[r2SCAN+rVV10] Lu2ScAlO6 [I4/m]: electron effective mass = 0.89 electron masses
[rigid-ion Morse (force field)] SrAl2TiO6 [P4/mmm]: volume = 10.4 Å³ per atom
[DFT (PBEsol)] TiSiO₄ (titanium orthosilicate) [Pmc2₁]: formation energy = -2.95 eV per atom
[DFT-LDA] CuO [F-43m]: density of states within about 0.2 eV of the Fermi level = 1.146 states/eV per atom, mean Fermi velocity = 2.838 10⁵ m/s
[DFT (PBE)] Al₄N₃F₃ [C2], (001) in-plane biaxial strain of +2% (remark: doubtful): energy relative to the unstrained cell = 5.090 meV/atom
[DFT (PBEsol)] SrMnTiSe4 [Imma], -3% biaxial strain in the (001) plane: calculated band gap = 0.00 eV
[EAM (force field)] TiW₂AlCo₈ [P3m1] (remark: without LO-TO splitting): highest zone-center phonon = 404 cm⁻¹
[DFT (PBE)] CaIn₂Se₄ [I4̄]: hole mass (harmonic mean over directions) = 1.352 m_e